DFT results

## GaIn4As5 (I-4)
PET-MAD-S 1.6 (machine-learned potential) results
mean atomic volume: 27 Å3/atom

## SiGe3Cl8 (Pm)
LDA results
mean atomic volume: 26 Å3/atom